DFT results

According to r²SCAN, layered hexagonal (held flat) GaN with Be on 16.7% of the cation sites and Hf on 16.7% of the cation sites (stress-free, one quasi-random Ga32Be8Hf8N48 cell) (remark: the same calculation in HSE06 missed its lab check) has a theoretical band gap (counting any defect levels) of 1.61 eV.

At the rev-vdW-DF2 level, SiH2Cl2* → SiHCl2* + H* on Cl-precovered, Si-terminated TaSi2(10-12) (9.2 Cl/nm²) (surface cell area 1.53 nm²) (remark: the layer has a lower arrangement that the search missed; the barrier may be too high, as the path starts above the reactants' lowest state; the surface itself rearranges; counts from the reactant's rearranged layer; the top may be too high, as its layer is in a higher form than the reactant's; may include a further rebuilding of the surface; the layer is metastable) shows a Si-H distance in the transition state (breaking bond) of 1.85 Å, a magnitude of the transition state's imaginary frequency (rigid slab) of 829 cm-1, a net Bader charge on the adsorbate in the transition state of -0.24 e and a zero-point correction to the forward barrier of -0.09 eV.